Simulation summary

Formula, System, Method, Remark, Peak cross-section of the O K-edge absorption (1st of 2 peaks) [Mb], Peak cross-section of the O K-edge absorption (2nd of 2 peaks) [Mb]
low-density amorphous structure of InGaZnO4 at 4.75 grams per cubic centimetre, "O atom (neighbours Ga at 1.83 Å (which has 4 O), Zn at 1.86 Å (3 O), Ga at 1.92 Å (3 O); 2.27 Å from the defect) at an O vacancy (charge 0; the missing O was bonded to 1 In, 1 Ga and 1 Zn; nearest metals Ga at 1.5 Å, In at 1.9 Å, Zn at 2.2 Å, Ga at 3.3 Å and Ga at 3.4 Å), 1 eV broadening, energy scale calibrated to ZnO's measured peak", r2SCAN with half a core hole, not checked against measurements; a learned potential made the glass, 1.04, 1.16